First-principles data

Within r²SCAN with a full core hole, the mean spectrum of 8 random O atoms in low-density amorphous InGaZnO₄ (4.75 g/cm³) (defect-free, quenched sample 4, 1 eV broadening, energy scale calibrated to ZnO's measured peak) (remark: such values missed their lab check; a learned potential made the glass) is found to have an onset of the O K-edge absorption (where the cross-section reaches 0.25 Mb) of 531.66 eV, a centroid of the O K-edge absorption (over 528 to 548 eV) of 538.52 eV and a peak energy of the O K-edge absorption (the only peak) of 534.4 eV.